{"formula": "amorphous In-Ga-Zn oxide (In:Ga:Zn = 1:3:6)", "case": "hydroxyl's O at interstitial H (charge +1)", "xc": "LAK with a full core hole on r2SCAN geometries", "remark": "such values missed their lab check; a learned potential made the glass; some sites aren't minima in HSE06; some sites include a lasting rearrangement of the glass", "mean O K-edge absorption centroid energy of the 3 O atoms bonded to 1 In and 2 Zn (window 528–548 eV, broadening 1 eV, energy scale calibrated to the measured peak of ZnO) [eV]": 539.44, "intensity-weighted mean energy of O K-edge absorption in the 528–548 eV range, averaged over the 3 sites where the absorber bonds to 3 Zn, with spectra broadened by 1 eV and calibrated to the measured peak of ZnO [eV]": 539.45, "mean shift of the O K-edge absorption onset relative to the same atom in the defect-free structure (15 sites) [eV]": 1.83, "change in onset energy of an atom's O K-edge absorption on introducing the defect, lowest of 15 sites [eV]": 0.60, "O K-edge absorption onset shift relative to the same atom without the defect, maximum over 15 sites [eV]": 2.30, "1σ spread in the O K-edge onset shift across 15 sites [eV]": 0.50}
{"formula": "In-Ga-Zn oxide (amorphous, 4:2:3 metal atomic ratio)", "case": "O atom (of those within 4 Å) whose 1s level changes most at an O vacancy (charge 0)", "xc": "r2SCAN with half a core hole", "remark": "such values missed their lab check; a learned potential made the glass; some sites may ionize in a larger cell; some sites include a lasting rearrangement of the glass", "max E_centroid across 15 sites for O K-edge XAS (528–548 eV, 1 eV broadening, calibrated on the measured ZnO peak) [eV]": 539.03, "site-to-site scatter of the normalized first moment of the O K-edge absorption spectrum (1σ, 15 sites) [eV]": 0.31, "mean shift of the O K-edge absorption onset relative to the same atom in the defect-free structure (15 sites) [eV]": -0.45, "change in onset energy of an atom's O K-edge absorption on introducing the defect, lowest of 15 sites [eV]": -1.08, "O K-edge absorption onset shift relative to the same atom without the defect, maximum over 15 sites [eV]": 0.04, "1σ spread in the O K-edge onset shift across 15 sites [eV]": 0.30}
{"formula": "amorphous In-Zn-O with In:Zn = 1:3", "case": "hydroxyl's O at interstitial H (charge +1)", "xc": "r2SCAN with half a core hole", "remark": "such values missed their lab check; a learned potential made the glass; some sites include a lasting rearrangement of the glass", "intensity-weighted mean energy of O K-edge absorption in the 528–548 eV range, averaged over 15 sites, with spectra broadened by 1 eV and calibrated to the measured peak of ZnO [eV]": 540.01, "O K-edge absorption centroid (528–548 eV, 1 eV broadening, calibrated to the measured ZnO peak, minimum over 15 sites) [eV]": 539.35, "max E_centroid across 15 sites for O K-edge XAS (528–548 eV, 1 eV broadening, calibrated on the measured ZnO peak) [eV]": 540.67, "site-to-site scatter of the normalized first moment of the O K-edge absorption spectrum (1σ, 15 sites) [eV]": 0.29, "mean O K-edge absorption centroid energy of the 3 O atoms bonded to 1 In and 2 Zn (window 528–548 eV, broadening 1 eV, energy scale calibrated to the measured peak of ZnO) [eV]": 539.70, "intensity-weighted mean energy of O K-edge absorption in the 528–548 eV range, averaged over the 9 sites where the absorber bonds to 3 Zn, with spectra broadened by 1 eV and calibrated to the measured peak of ZnO [eV]": 540.15}
{"formula": "amorphous In-Ga oxide (In:Ga = 3:1)", "case": "O atom (of those within 4 Å) whose 1s level changes most at an O vacancy (charge 0)", "xc": "r2SCAN with half a core hole", "remark": "such values missed their lab check; a learned potential made the glass; some sites may ionize in a larger cell; some sites aren't minima in HSE06; some sites include a lasting rearrangement of the glass", "intensity-weighted mean energy of O K-edge absorption in the 528–548 eV range, averaged over 14 sites, with spectra broadened by 1 eV and calibrated to the measured peak of ZnO [eV]": 538.47, "O K-edge absorption centroid (528–548 eV, 1 eV broadening, calibrated to the measured ZnO peak, minimum over 14 sites) [eV]": 537.65, "max E_centroid across 14 sites for O K-edge XAS (528–548 eV, 1 eV broadening, calibrated on the measured ZnO peak) [eV]": 539.35, "site-to-site scatter of the normalized first moment of the O K-edge absorption spectrum (1σ, 14 sites) [eV]": 0.54, "mean O K-edge absorption centroid energy of the 5 O atoms bonded to 2 In and 1 Ga (window 528–548 eV, broadening 1 eV, energy scale calibrated to the measured peak of ZnO) [eV]": 538.70, "intensity-weighted mean energy of O K-edge absorption in the 528–548 eV range, averaged over the 4 sites where the absorber bonds to 3 In, with spectra broadened by 1 eV and calibrated to the measured peak of ZnO [eV]": 538.15}
{"formula": "melt-quenched amorphous InGaZnO4 (quench rate 270 K/ps)", "case": "O atom (of those within 4 Å) whose 1s level changes most at an O vacancy (charge 0)", "xc": "LAK with a full core hole on r2SCAN geometries", "remark": "such values missed their lab check; a learned potential made the glass; some sites aren't minima in HSE06; some sites include a lasting rearrangement of the glass", "max E_centroid across 16 sites for O K-edge XAS (528–548 eV, 1 eV broadening, calibrated on the measured ZnO peak) [eV]": 538.85, "site-to-site scatter of the normalized first moment of the O K-edge absorption spectrum (1σ, 16 sites) [eV]": 0.20, "mean shift of the O K-edge absorption onset relative to the same atom in the defect-free structure (16 sites) [eV]": -0.41, "change in onset energy of an atom's O K-edge absorption on introducing the defect, lowest of 16 sites [eV]": -1.03, "O K-edge absorption onset shift relative to the same atom without the defect, maximum over 16 sites [eV]": 0.00, "1σ spread in the O K-edge onset shift across 16 sites [eV]": 0.28}
{"formula": "amorphous In-Ga oxide (In:Ga = 1:1)", "case": "hydroxyl's O at interstitial H (charge +1)", "xc": "r2SCAN with a full core hole", "remark": "such values missed their lab check; a learned potential made the glass; some sites include a lasting rearrangement of the glass", "intensity-weighted mean energy of O K-edge absorption in the 528–548 eV range, averaged over the 3 sites where the absorber bonds to 2 In, with spectra broadened by 1 eV and calibrated to the measured peak of ZnO [eV]": 539.36, "mean O K-edge absorption centroid energy of the 5 O atoms bonded to 2 In and 1 Ga (window 528–548 eV, broadening 1 eV, energy scale calibrated to the measured peak of ZnO) [eV]": 539.62, "intensity-weighted mean energy of O K-edge absorption in the 528–548 eV range, averaged over the 3 sites where the absorber bonds to 3 In, with spectra broadened by 1 eV and calibrated to the measured peak of ZnO [eV]": 539.02, "mean O K-edge absorption centroid energy of the 4 O atoms bonded to 1 In and 1 Ga (window 528–548 eV, broadening 1 eV, energy scale calibrated to the measured peak of ZnO) [eV]": 539.68, "mean shift of the O K-edge absorption onset relative to the same atom in the defect-free structure (16 sites) [eV]": 1.89, "change in onset energy of an atom's O K-edge absorption on introducing the defect, lowest of 16 sites [eV]": 1.13}
{"formula": "In-Ga-Zn oxide (amorphous, 2:1:2 metal atomic ratio)", "case": "hydroxyl's O at interstitial H (charge +1)", "xc": "LAK with a full core hole on r2SCAN geometries", "remark": "such values missed their lab check; a learned potential made the glass; some sites aren't minima in HSE06; some sites include a lasting rearrangement of the glass", "intensity-weighted mean energy of O K-edge absorption in the 528–548 eV range, averaged over 14 sites, with spectra broadened by 1 eV and calibrated to the measured peak of ZnO [eV]": 539.37, "O K-edge absorption centroid (528–548 eV, 1 eV broadening, calibrated to the measured ZnO peak, minimum over 14 sites) [eV]": 538.95, "max E_centroid across 14 sites for O K-edge XAS (528–548 eV, 1 eV broadening, calibrated on the measured ZnO peak) [eV]": 539.89, "site-to-site scatter of the normalized first moment of the O K-edge absorption spectrum (1σ, 14 sites) [eV]": 0.31, "mean O K-edge absorption centroid energy of the 3 O atoms bonded to 2 In and 1 Zn (window 528–548 eV, broadening 1 eV, energy scale calibrated to the measured peak of ZnO) [eV]": 539.44, "mean O K-edge absorption centroid energy of the 3 O atoms bonded to 1 In and 1 Zn (window 528–548 eV, broadening 1 eV, energy scale calibrated to the measured peak of ZnO) [eV]": 539.43}
{"formula": "amorphous In-Ga-Zn oxide (In:Ga:Zn = 4:1:1)", "case": "O atom (of those within 4 Å) whose 1s level changes most at an O vacancy (charge +2)", "xc": "LAK with a full core hole on r2SCAN geometries", "remark": "such values missed their lab check; a learned potential made the glass; some sites include a lasting rearrangement of the glass", "centroid of the O K-edge X-ray absorption spectrum between 528 and 548 eV, broadened by 1 eV, aligned to the experimental peak of ZnO and averaged over the 3 sites where O is coordinated by 2 In, 1 Ga and 1 Zn [eV]": 538.34, "intensity-weighted mean energy of O K-edge absorption in the 528–548 eV range, averaged over the 3 sites where the absorber bonds to 3 In, with spectra broadened by 1 eV and calibrated to the measured peak of ZnO [eV]": 538.12, "mean shift of the O K-edge absorption onset relative to the same atom in the defect-free structure (16 sites) [eV]": -0.32, "change in onset energy of an atom's O K-edge absorption on introducing the defect, lowest of 16 sites [eV]": -1.53, "O K-edge absorption onset shift relative to the same atom without the defect, maximum over 16 sites [eV]": 0.39, "1σ spread in the O K-edge onset shift across 16 sites [eV]": 0.43}
{"formula": "In-Ga-Zn oxide (amorphous, 1:1:2 metal atomic ratio)", "case": "random O atom, without defects", "xc": "r2SCAN with half a core hole", "remark": "such values missed their lab check; a learned potential made the glass", "mean O K-edge absorption centroid energy of the 3 O atoms bonded to 2 Ga and 1 Zn (window 528–548 eV, broadening 1 eV, energy scale calibrated to the measured peak of ZnO) [eV]": 539.18, "mean O K-edge absorption centroid energy of the 4 O atoms bonded to 1 Ga and 2 Zn (window 528–548 eV, broadening 1 eV, energy scale calibrated to the measured peak of ZnO) [eV]": 538.87, "centroid of the O K-edge X-ray absorption spectrum between 528 and 548 eV, broadened by 1 eV, aligned to the experimental peak of ZnO and averaged over the 6 sites where O is coordinated by 1 In, 1 Ga and 1 Zn [eV]": 538.80, "mean O K-edge absorption centroid energy of the 5 O atoms bonded to 1 In and 3 Zn (window 528–548 eV, broadening 1 eV, energy scale calibrated to the measured peak of ZnO) [eV]": 538.87}
{"formula": "amorphous In-Zn-O with In:Zn = 1:1", "case": "random O atom, without defects", "xc": "LAK with a full core hole on r2SCAN geometries", "remark": "such values missed their lab check; a learned potential made the glass", "mean O K-edge absorption centroid energy of the 10 O atoms bonded to 2 In and 2 Zn (window 528–548 eV, broadening 1 eV, energy scale calibrated to the measured peak of ZnO) [eV]": 538.42, "mean O K-edge absorption centroid energy of the 9 O atoms bonded to 3 In and 1 Zn (window 528–548 eV, broadening 1 eV, energy scale calibrated to the measured peak of ZnO) [eV]": 538.21, "intensity-weighted mean energy of O K-edge absorption in the 528–548 eV range, averaged over the 4 sites where the absorber bonds to 4 In, with spectra broadened by 1 eV and calibrated to the measured peak of ZnO [eV]": 538.09, "mean O K-edge absorption centroid energy of the 4 O atoms bonded to 1 In and 3 Zn (window 528–548 eV, broadening 1 eV, energy scale calibrated to the measured peak of ZnO) [eV]": 538.33}
{"formula": "In-Ga-Zn oxide (amorphous, 3:1:1 metal atomic ratio)", "case": "O atom (of those within 4 Å) whose 1s level changes most at an O vacancy (charge +2)", "xc": "LAK with a full core hole on r2SCAN geometries", "remark": "such values missed their lab check; a learned potential made the glass; some sites aren't minima in HSE06; some sites include a lasting rearrangement of the glass", "intensity-weighted mean energy of O K-edge absorption in the 528–548 eV range, averaged over 16 sites, with spectra broadened by 1 eV and calibrated to the measured peak of ZnO [eV]": 538.34, "O K-edge absorption centroid (528–548 eV, 1 eV broadening, calibrated to the measured ZnO peak, minimum over 16 sites) [eV]": 537.72, "max E_centroid across 16 sites for O K-edge XAS (528–548 eV, 1 eV broadening, calibrated on the measured ZnO peak) [eV]": 538.79, "site-to-site scatter of the normalized first moment of the O K-edge absorption spectrum (1σ, 16 sites) [eV]": 0.26, "mean O K-edge absorption centroid energy of the 3 O atoms bonded to 2 In and 1 Ga (window 528–548 eV, broadening 1 eV, energy scale calibrated to the measured peak of ZnO) [eV]": 538.23, "intensity-weighted mean energy of O K-edge absorption in the 528–548 eV range, averaged over the 3 sites where the absorber bonds to 3 In, with spectra broadened by 1 eV and calibrated to the measured peak of ZnO [eV]": 538.03}
{"formula": "amorphous In-Ga-Zn oxide (In:Ga:Zn = 10:1:1)", "case": "hydroxyl's O at interstitial H (charge +1)", "xc": "LAK with a full core hole on r2SCAN geometries", "remark": "such values missed their lab check; a learned potential made the glass; some sites aren't minima in HSE06; some sites include a lasting rearrangement of the glass", "mean O K-edge absorption centroid energy of the 4 O atoms bonded to 2 In and 1 Zn (window 528–548 eV, broadening 1 eV, energy scale calibrated to the measured peak of ZnO) [eV]": 539.20, "intensity-weighted mean energy of O K-edge absorption in the 528–548 eV range, averaged over the 7 sites where the absorber bonds to 3 In, with spectra broadened by 1 eV and calibrated to the measured peak of ZnO [eV]": 539.23, "mean shift of the O K-edge absorption onset relative to the same atom in the defect-free structure (15 sites) [eV]": 2.16, "change in onset energy of an atom's O K-edge absorption on introducing the defect, lowest of 15 sites [eV]": 1.19, "O K-edge absorption onset shift relative to the same atom without the defect, maximum over 15 sites [eV]": 2.49, "1σ spread in the O K-edge onset shift across 15 sites [eV]": 0.34}
{"formula": "In2O3 (amorphous)", "case": "hydroxyl's O at interstitial H (charge +1)", "xc": "r2SCAN with half a core hole", "remark": "such values missed their lab check; a learned potential made the glass; some sites aren't minima in HSE06; some sites include a lasting rearrangement of the glass", "intensity-weighted mean energy of O K-edge absorption in the 528–548 eV range, averaged over 16 sites, with spectra broadened by 1 eV and calibrated to the measured peak of ZnO [eV]": 539.72, "O K-edge absorption centroid (528–548 eV, 1 eV broadening, calibrated to the measured ZnO peak, minimum over 16 sites) [eV]": 539.02, "max E_centroid across 16 sites for O K-edge XAS (528–548 eV, 1 eV broadening, calibrated on the measured ZnO peak) [eV]": 540.37, "site-to-site scatter of the normalized first moment of the O K-edge absorption spectrum (1σ, 16 sites) [eV]": 0.31, "intensity-weighted mean energy of O K-edge absorption in the 528–548 eV range, averaged over the 4 sites where the absorber bonds to 2 In, with spectra broadened by 1 eV and calibrated to the measured peak of ZnO [eV]": 539.50, "intensity-weighted mean energy of O K-edge absorption in the 528–548 eV range, averaged over the 11 sites where the absorber bonds to 3 In, with spectra broadened by 1 eV and calibrated to the measured peak of ZnO [eV]": 539.79}
{"formula": "In-Ga-Zn oxide (amorphous, 5:1:3 metal atomic ratio)", "case": "O atom (of those within 4 Å) whose 1s level changes most at an O vacancy (charge +2)", "xc": "r2SCAN with half a core hole", "remark": "such values missed their lab check; a learned potential made the glass; some sites aren't minima in HSE06; some sites include a lasting rearrangement of the glass", "intensity-weighted mean energy of O K-edge absorption in the 528–548 eV range, averaged over 16 sites, with spectra broadened by 1 eV and calibrated to the measured peak of ZnO [eV]": 538.50, "O K-edge absorption centroid (528–548 eV, 1 eV broadening, calibrated to the measured ZnO peak, minimum over 16 sites) [eV]": 538.01, "max E_centroid across 16 sites for O K-edge XAS (528–548 eV, 1 eV broadening, calibrated on the measured ZnO peak) [eV]": 538.99, "site-to-site scatter of the normalized first moment of the O K-edge absorption spectrum (1σ, 16 sites) [eV]": 0.31, "mean O K-edge absorption centroid energy of the 3 O atoms bonded to 2 In and 2 Zn (window 528–548 eV, broadening 1 eV, energy scale calibrated to the measured peak of ZnO) [eV]": 538.55, "mean O K-edge absorption centroid energy of the 4 O atoms bonded to 3 In and 1 Zn (window 528–548 eV, broadening 1 eV, energy scale calibrated to the measured peak of ZnO) [eV]": 538.28}
{"formula": "In-Ga-Zn oxide (amorphous, 2:1:1 metal atomic ratio)", "case": "O atom (of those within 4 Å) whose 1s level changes most at an O vacancy (charge +2)", "xc": "LAK with a full core hole on r2SCAN geometries", "remark": "such values missed their lab check; a learned potential made the glass; some sites aren't minima in HSE06; some sites include a lasting rearrangement of the glass", "max E_centroid across 16 sites for O K-edge XAS (528–548 eV, 1 eV broadening, calibrated on the measured ZnO peak) [eV]": 538.95, "site-to-site scatter of the normalized first moment of the O K-edge absorption spectrum (1σ, 16 sites) [eV]": 0.31, "mean shift of the O K-edge absorption onset relative to the same atom in the defect-free structure (16 sites) [eV]": -0.18, "change in onset energy of an atom's O K-edge absorption on introducing the defect, lowest of 16 sites [eV]": -1.23, "O K-edge absorption onset shift relative to the same atom without the defect, maximum over 16 sites [eV]": 0.34, "1σ spread in the O K-edge onset shift across 16 sites [eV]": 0.39}
{"formula": "In-Ga-Zn oxide (amorphous, 3:1:2 metal atomic ratio)", "case": "hydroxyl's O at interstitial H (charge +1)", "xc": "r2SCAN with a full core hole", "remark": "such values missed their lab check; a learned potential made the glass; some sites include a lasting rearrangement of the glass", "intensity-weighted mean energy of O K-edge absorption in the 528–548 eV range, averaged over 16 sites, with spectra broadened by 1 eV and calibrated to the measured peak of ZnO [eV]": 539.32, "O K-edge absorption centroid (528–548 eV, 1 eV broadening, calibrated to the measured ZnO peak, minimum over 16 sites) [eV]": 538.62, "max E_centroid across 16 sites for O K-edge XAS (528–548 eV, 1 eV broadening, calibrated on the measured ZnO peak) [eV]": 539.70, "site-to-site scatter of the normalized first moment of the O K-edge absorption spectrum (1σ, 16 sites) [eV]": 0.26, "mean O K-edge absorption centroid energy of the 6 O atoms bonded to 2 In and 1 Zn (window 528–548 eV, broadening 1 eV, energy scale calibrated to the measured peak of ZnO) [eV]": 539.36, "intensity-weighted mean energy of O K-edge absorption in the 528–548 eV range, averaged over the 3 sites where the absorber bonds to 3 In, with spectra broadened by 1 eV and calibrated to the measured peak of ZnO [eV]": 539.17}
{"formula": "In-Ga-Zn oxide (amorphous, 1:1:4 metal atomic ratio)", "case": "O atom (of those within 4 Å) whose 1s level changes most at an O vacancy (charge +2)", "xc": "r2SCAN with a full core hole", "remark": "such values missed their lab check; a learned potential made the glass; some sites include a lasting rearrangement of the glass", "intensity-weighted mean energy of O K-edge absorption in the 528–548 eV range, averaged over 16 sites, with spectra broadened by 1 eV and calibrated to the measured peak of ZnO [eV]": 538.44, "O K-edge absorption centroid (528–548 eV, 1 eV broadening, calibrated to the measured ZnO peak, minimum over 16 sites) [eV]": 537.81, "max E_centroid across 16 sites for O K-edge XAS (528–548 eV, 1 eV broadening, calibrated on the measured ZnO peak) [eV]": 538.87, "site-to-site scatter of the normalized first moment of the O K-edge absorption spectrum (1σ, 16 sites) [eV]": 0.25, "centroid of the O K-edge X-ray absorption spectrum between 528 and 548 eV, broadened by 1 eV, aligned to the experimental peak of ZnO and averaged over the 4 sites where O is coordinated by 1 In, 1 Ga and 1 Zn [eV]": 538.48, "intensity-weighted mean energy of O K-edge absorption in the 528–548 eV range, averaged over the 3 sites where the absorber bonds to 4 Zn, with spectra broadened by 1 eV and calibrated to the measured peak of ZnO [eV]": 538.50}
{"formula": "In-Ga-Zn oxide (amorphous, 1:3:2 metal atomic ratio)", "case": "O atom (of those within 4 Å) whose 1s level changes most at an O vacancy (charge +2)", "xc": "r2SCAN with a full core hole", "remark": "such values missed their lab check; a learned potential made the glass; some sites include a lasting rearrangement of the glass", "intensity-weighted mean energy of O K-edge absorption in the 528–548 eV range, averaged over the 3 sites where the absorber bonds to 3 Ga, with spectra broadened by 1 eV and calibrated to the measured peak of ZnO [eV]": 538.61, "centroid of the O K-edge X-ray absorption spectrum between 528 and 548 eV, broadened by 1 eV, aligned to the experimental peak of ZnO and averaged over the 3 sites where O is coordinated by 1 In, 2 Ga and 1 Zn [eV]": 538.66, "mean shift of the O K-edge absorption onset relative to the same atom in the defect-free structure (16 sites) [eV]": -0.10, "change in onset energy of an atom's O K-edge absorption on introducing the defect, lowest of 16 sites [eV]": -1.27, "O K-edge absorption onset shift relative to the same atom without the defect, maximum over 16 sites [eV]": 0.81, "1σ spread in the O K-edge onset shift across 16 sites [eV]": 0.64}
{"formula": "Ga2O3 (amorphous)", "case": "O atom (of those within 4 Å) whose 1s level changes most at an O vacancy (charge +2)", "xc": "r2SCAN with half a core hole", "remark": "such values missed their lab check; a learned potential made the glass; some sites aren't minima in HSE06; some sites include a lasting rearrangement of the glass", "max E_centroid across 16 sites for O K-edge XAS (528–548 eV, 1 eV broadening, calibrated on the measured ZnO peak) [eV]": 539.62, "site-to-site scatter of the normalized first moment of the O K-edge absorption spectrum (1σ, 16 sites) [eV]": 0.19, "mean shift of the O K-edge absorption onset relative to the same atom in the defect-free structure (16 sites) [eV]": 0.02, "change in onset energy of an atom's O K-edge absorption on introducing the defect, lowest of 16 sites [eV]": -0.43, "O K-edge absorption onset shift relative to the same atom without the defect, maximum over 16 sites [eV]": 0.62, "1σ spread in the O K-edge onset shift across 16 sites [eV]": 0.33}